Within r²SCAN, NdMg4Ga2 (#136) (remark: 4f moments left out) is found to have a magnetic moment of 0.0 μB per atom.
Within HSE06, sodium sulphite (#147) is found to have a magnetic moment of 0.0 μB per atom.